First-principles data

Within r2SCAN, rhombohedral YPd₄In₂Ga [R3̄m] is found to have a mean atomic volume of 17.8 Å^3/atom.